First-principles data

Compound  Case  Functional  Remark  a-axis length [Å]
rock salt Al0.83Sc0.17N with In on 8.33% of the cation sites  stress-free, one quasi-random Al36Sc8In4N48 cell  DFT (LDA)  not checked against measurements  4.155